Compound; Space group; Case; Theory; Result
ordered Ba0.5Ca0.5HfO3; Pm; -; SevenNet-l3i5 (machine-learned potential); minimum optical phonon frequency ω_min at the Γ point (imaginary modes negative) 55.05 cm⁻¹
aluminium nitride (AlN); -; +0.8% isotropic strain within the (11-20) plane; PBEsol; relative change in the (11-20) interplanar spacing -0.489 %
K5AgTe3; P-62m; -; HSE06; computed Eg^dir 1.951 eV
Co3Fe; P-6m2; -; PBE; V/N 11 A^3/atom
Ti3Ta3Al2C4; P3m1; -; PBE; V/N 13 A^3/atom
GeNbSi3Ti3; Pm; uniaxial strain ε = +2% along [100]; LAK; computed electronic band gap 0.0 eV
HfO7Pb3Sn; I4mm; -; PBEsol; hole effective mass (harmonic mean over directions) 0.792 m_0
ordered Zr0.5Ti0.5Si; Pmmm; -; PET-OMat-S (machine-learned potential); V/N 16 A^3/atom